[r2SCAN] LiNiInSn intermetallic (F4̄3m): net magnetic moment μ = 0.00 μB/atom
[LDA] Ba₂Hg₂I₂O₃ (P1̄): ΔH_f = -1.62 eV per atom
[r2SCAN+rVV10] AgCs₂I₆Sb (P3̄m1): V/N = 41.8 Å^3/atom
[r2SCAN] potassium gold oxide K₃AuO (Pm3̄m): calculated bandgap = 0.71 eV